Computed values

According to DFT-r2SCAN, Ba3 F3 N1 in Pm3̄m has a magnetization M of 0.00 μ_B/atom.